{"compound": "reaction of [Cu(H2O)4]⁺ with C6H4N3⁻ in water yielding dissolved [Cu(C6H4N3)(H2O)] plus 3 H2O", "system": "ligand, in any protonation state: benzotriazole", "method": "ωB97M-V/SMD//B3LYP-D4 with 12 explicit outer waters", "remark": "this method missed its lab check; the method's mean absolute error on like measurements is 1.8 log units", "log10 K_assoc at T = 25 °C": 7.1, "ΔrG° at 25 °C [kJ mol⁻¹]": -40.7}
{"compound": "[Cd(H2O)7]²⁺ + C2H2N3⁻ = [Cd(C2H2N3)(H2O)5]⁺ + 2 H2O (aqueous)", "system": "ligand, in any protonation state: 1,2,4-triazole", "method": "ωB97M-V/SMD//B3LYP-D4 with 12 explicit outer waters plus a DLPNO-CCSD(T) correction found without them", "remark": "the same calculation in ωB97M-V/SMD missed its lab check; the method's mean absolute error on like measurements is 2.3 log units", "log10 K_assoc at T = 25 °C": 6.7}
{"compound": "the aqueous equilibrium [Cu(H2O)6]²⁺ + C3H5O3⁻ ⇌ [Cu(C3H5O3)(H2O)4]⁺ + 2 H2O", "system": "ligand, in any protonation state: L-lactate", "method": "ωB97M-V/SMD//B3LYP-D4 with no outer waters", "remark": "this method missed its lab check; the method's mean absolute error on like measurements is 8.1 log units", "log10 K_assoc at T = 25 °C": 8.6, "ΔrG° at 25 °C [kJ mol⁻¹]": -49.3}
{"compound": "reaction of [Mn(H2O)6]²⁺ with H3SiO4⁻ in water to give [Mn(H3SiO4)(H2O)5]⁺ and H2O", "system": "ligand, in any protonation state: silicate", "method": "PBE0-D3(BJ)/SMD//B3LYP-D4 with no outer waters", "remark": "the same calculation in ωB97M-V/SMD missed its lab check; the method's mean absolute error on like measurements is 8.8 log units", "log10 K_assoc at T = 25 °C": 9.8}
{"compound": "formation of [ScF6]³⁻ and H2O from [ScF5(H2O)]²⁻ and F⁻ in aqueous solution", "method": "PBE0-D3(BJ)/SMD//B3LYP-D4 with 12 explicit outer waters", "remark": "the same calculation in ωB97M-V/SMD missed its lab check; the method's mean absolute error on like measurements is 2.2 log units", "log10 K_assoc at T = 25 °C": -3.4}
{"compound": "the aqueous equilibrium [AlCl(H2O)5]²⁺ + Cl⁻ ⇌ [AlCl2(H2O)4]⁺ + H2O", "method": "ωB97M-V/SMD//B3LYP-D4 with no outer waters", "remark": "this method missed its lab check; the method's mean absolute error on like measurements is 8.1 log units; a structure keeps a stray imaginary mode", "log10 K_assoc at T = 25 °C": 6.0, "ΔrG° at 25 °C [kJ mol⁻¹]": -34.2}
{"compound": "solution-phase equilibrium C3H2O4²⁻ + [Cd(H2O)7]²⁺ ⇌ [Cd(C3H2O4)(H2O)6]⁰ + H2O (solvent: water)", "system": "ligand, in any protonation state: malonate", "method": "ωB97M-V/C-PCM//B3LYP-D4 with no outer waters", "remark": "the same calculation in ωB97M-V/SMD missed its lab check", "log10 K_assoc at T = 25 °C": 16.7}
{"compound": "the aqueous equilibrium [Ru(H2O)6]³⁺ + C2H3O2⁻ ⇌ [Ru(C2H3O2)(H2O)5]²⁺ + H2O", "system": "ligand, in any protonation state: acetate", "method": "r2SCAN-D4/SMD//B3LYP-D4 with no outer waters", "remark": "the same calculation in ωB97M-V/SMD missed its lab check; the method's mean absolute error on like measurements is 8.8 log units", "log10 K_assoc at T = 25 °C": 18.5}